| compound | symmetry | system | functional | calculated smallest direct gap [eV] | experimental value |
|---|---|---|---|---|---|
| ordered In₀.₅Ga₀.₅S | R3m, rhombohedral | - | HSE06@PBE | 1.647 | - |
| Ba₄O₁₂Sn₃Ti | Im3̄m, cubic | - | DFT-LDA | 1.679 | - |
| Cl₆PbSi | P312, trigonal | - | GW (G0W0@PBE) | 5.565 | - |
| post-perovskite Ga₂O₃ | - | - | PBE0@PBE | 3.440 | Ga2O3 (β, C2/m): smallest direct gap = 4.9 eV (ARPES) |
| Bi₂GeSeTe₃ | - | isolated sheet | HSE06@PBE | 0.911 | - |
| AlInN₄Sc₂ | Pmmm, orthorhombic | ε_biax = +1.5% in the (001) plane, all other strains zero | r2SCAN0 | 3.019 | - |
| monoclinic InSe | - | +2.25% uniaxial deformation along [010], cell otherwise fixed | DFT-LDA | 0.806 | unstrained InSe (rhombohedral, R3m): smallest direct gap = 1.35 eV |
| AlAsInP | Pmm2, orthorhombic | ε_biax = +2.4% in the (001) plane, all other strains zero | GW (G0W0@PBE) | 1.184 | - |
| W3MoSe7Te | P3m1 | +3% uniaxial strain along [1-100] | GFN1-xTB (tight binding) | 1.136 | - |
| ordered Si₀.₃₇₅Ge₀.₆₂₅ | Cm, monoclinic | (001)-plane biaxial strain: +1% | MS2 | 0.530 | - |
| Cd₂MgO₄Zn | Pm, monoclinic | - | revTPSS | 0.509 | - |
| tetragonal BaTiO3 | P4mm | - | GW (G0W0@PBE) | 3.656 | smallest direct gap = 3.05 eV (tetragonal, single crystal, 298 K, from k^2 extrapolation, optical absorption edge) |
| BaCCd₂Se | P3m1, trigonal | (0001)-plane biaxial strain: +1% | r2SCAN meta-GGA | 0.203 | - |
| S₄SnTi | P3m1, trigonal | - | GW (G0W0@PBE) | 1.644 | - |
| GeSe | - | isolated sheet, constrained to the GeS lattice | GGA-PBE | 1.336 | - |
| CaCdCo4O8 | F-43m | - | PW91 | 0.714 | - |